{"formula": "rhombohedral gallium aluminum antimonide Ga4Al3Sb7", "sg": "R3", "case": "Cd_{Ga} (site 2 of 2), substituted fraction x = 1/8", "xc": "DFT (PBEsol)", "substitution energy [eV]": 0.71}
{"formula": "Ca4OCl6", "sg": "P63mc", "case": "N substituting for O, 1 in 4", "xc": "hybrid DFT (HSE06)", "remark": "doubtful: it includes the strain energy of another functional's geometry", "substitution energy [eV]": 6.03}
{"formula": "trigonal intermetallic Zr6RuBi2", "sg": "P31m", "case": "Hf_{Zr} (14-fold site), substituted fraction x = 1/18", "xc": "DFT (PBEsol)", "substitution energy [eV]": 0.07}
{"formula": "CsYZnTe3", "sg": "Cmcm", "case": "As substituting for Te (6-fold site), 1 in 18", "xc": "DFT (PBEsol)", "substitution energy [eV]": 1.62}
{"formula": "Cu2CdGeS3Te", "sg": "Cm", "case": "Pd substituting for Cu, 1 in 8", "xc": "r²SCAN+rVV10", "remark": "doubtful: it includes the strain energy of another functional's geometry", "substitution energy [eV]": 0.74}
{"formula": "trigonal intermetallic CoAu2Cu3Sn6", "sg": "P3m1", "case": "Cd_{Cu} (next to 1 Co, 1 Cu and 6 Sn), substituted fraction x = 1/9", "xc": "DFT (PBEsol)", "substitution energy [eV]": 0.43}
{"formula": "cubic potassium lithium nickel fluoride K2LiNiF6", "sg": "Fm-3m", "case": "Sr_{K}, substituted fraction x = 1/6", "xc": "hybrid DFT (HSE06)", "substitution energy [eV]": -5.05}
{"formula": "rhombohedral scandium indium aluminum nitride Sc3In3AlN7", "sg": "R3m", "case": "Y_{Sc} (site 1 of 3), substituted fraction x = 1/9", "xc": "optB88-vdW", "remark": "doubtful: it includes the strain energy of another functional's geometry", "substitution energy [eV]": 0.66}
{"formula": "AlB2-type zirconium diboride", "case": "Nb_{Zr}, substituted fraction x = 1/8", "xc": "PET-OMAD-S (machine-learned potential)", "substitution energy [eV]": 0.74}
{"formula": "cubic strontium calcium oxide Sr3CaO4", "sg": "Pm-3m", "case": "F_{O} (next to 6 Sr), substituted fraction x = 1/16", "xc": "hybrid DFT (HSE06)", "remark": "doubtful: it includes the strain energy of another functional's geometry", "substitution energy [eV]": 0.86}
{"formula": "trigonal Sn2PtS3Se3", "sg": "P3m1", "case": "Sb_{Sn} (site 2 of 2), substituted fraction x = 1/8", "xc": "optPBE-vdW", "substitution energy [eV]": 0.79}
{"formula": "9R-BaRuO3", "sg": "R-3m", "case": "As substituting for Ru (site 2 of 2), 1 in 6", "xc": "DFT (LDA)", "remark": "doubtful: it includes the strain energy of another functional's geometry", "substitution energy [eV]": 0.08}
{"formula": "plattnerite (lead dioxide)", "case": "Nb_{Pb}, substituted fraction x = 1/8", "xc": "DFT (LDA)", "substitution energy [eV]": -7.17}
{"formula": "monoclinic scandium bismuth selenide Sc3Bi2Se", "sg": "C2/m", "case": "Mo_{Bi} (site 2 of 3), substituted fraction x = 1/12", "xc": "MACE-MPA-0 (machine-learned potential)", "substitution energy [eV]": 2.62}
{"formula": "trigonal titanium molybdenum silicide TiMoSi", "sg": "P31m", "case": "Hf_{Ti}, substituted fraction x = 1/9", "xc": "hybrid DFT (HSE06)", "substitution energy [eV]": 0.06}
{"formula": "rhombohedral RhIrB2O6", "sg": "R-3", "case": "Pb_{Ir}, substituted fraction x = 1/4", "xc": "SevenNet-l3i5 (machine-learned potential)", "substitution energy [eV]": -1.30}
{"formula": "ScGe", "sg": "C2/c", "case": "Sn substituting for Ge, 1 in 14", "xc": "SOGGA", "remark": "doubtful: it includes the strain energy of another functional's geometry", "substitution energy [eV]": 0.69}
{"formula": "tetragonal yttrium scandium selenide YScSe2", "sg": "P4/mmm", "case": "Te_{Se} (next to 2 Sc and 4 Y), substituted fraction x = 1/16", "xc": "DFT (PBEsol)", "substitution energy [eV]": 1.30}
{"formula": "monoclinic La2C2N4O", "sg": "C2/c", "case": "Br_{O}, substituted fraction x = 1/6", "xc": "SevenNet-0+D3(BJ) (machine-learned potential)", "substitution energy [eV]": 3.17}
{"formula": "orthorhombic potassium sodium iodide KNa4I5", "sg": "Immm", "case": "Sr_{K}, substituted fraction x = 1/5", "xc": "DFT (LDA)", "remark": "doubtful: it includes the strain energy of another functional's geometry", "substitution energy [eV]": 1.18}
{"formula": "WC-type niobium nitride", "case": "Cd_{Nb}, substituted fraction x = 1/18", "xc": "OFR2", "remark": "doubtful: it includes the strain energy of another functional's geometry", "substitution energy [eV]": 5.19}
{"formula": "trigonal GeBi4Te7", "sg": "P-3m1", "case": "Ru_{Ge}, substituted fraction x = 1/4", "xc": "DFT (LDA)", "remark": "doubtful: it includes the strain energy of another functional's geometry", "substitution energy [eV]": 1.11}
{"formula": "Ti2PtNiGe2", "sg": "P-4m2", "case": "Bi substituting for Ge, 1 in 8", "xc": "AM05", "remark": "doubtful: it includes the strain energy of another functional's geometry", "substitution energy [eV]": 1.93}
{"formula": "SrSnO3", "sg": "R-3c", "case": "Pb substituting for Sn, 1 in 8", "xc": "DFT (r2SCAN)", "substitution energy [eV]": 2.96}